Calculated properties

rVV10 predicts that TaNb₂ReS₈ (Imm2, No. 44) has a density of states within about 0.4 eV of the Fermi level of 0.406 states/eV per atom.
r²SCAN+rVV10 predicts that a Mg dopant on an In site (MgIn) in InSnSb (P3m1, No. 156) (1 of 9 replaced) has a density of states within about 0.4 eV of the Fermi level of 0.421 states/eV per atom.
r²SCAN predicts that a Sc dopant on an Y site (ScY) in Y₂Co₃ZnGe₄ (C222, No. 21) (1 of 6 replaced) has a density of states within about 0.4 eV of the Fermi level of 0.569 states/eV per atom, a spin polarisation near the Fermi level of -11.23 %, a net spin moment of the cell of 3.908 μB and a largest spin moment on one atom of 1.600 μB.
HSE predicts that a Sb dopant on a Ge site (SbGe) (site 2 of 8) in Co₃Ni₅Ge₈ (Pm, No. 6) (1 of 16 replaced) has a density of states within about 0.4 eV of the Fermi level of 0.231 states/eV per atom.
GGA-PBEsol predicts that a neutral Fe antisite on the P site (FeP) in YFe₂GeP (I4mm, No. 107) (25-atom supercell) has a density of states within about 0.4 eV of the Fermi level of 0.789 states/eV per atom, a spin polarisation near the Fermi level of -1.63 %, a net spin moment of the cell of 3.696 μB and a largest spin moment on one atom of 1.652 μB.
HISS gives a neutral Pt antisite on the Ga site (PtGa) (8-fold site) in La₂ScPt₄Ga₃ (P4̄m2, No. 115) (30-atom supercell) a density of states within about 0.4 eV of the Fermi level of 0.511 states/eV per atom.
HSE12s gives a Mn dopant on a Ru site (MnRu) in RuSn₂ (I4/mcm, No. 140) (1 of 8 replaced) a density of states within about 0.4 eV of the Fermi level of 0.287 states/eV per atom, a spin polarisation near the Fermi level of -1.34 %, a net spin moment of the cell of 6.973 μB and a largest spin moment on one atom of 4.472 μB.
r²SCAN predicts that a neutral Ag vacancy in CaAg2 (Imma) (24-atom cell) has a density of states within about 0.4 eV of the Fermi level of 0.407 states/eV per atom.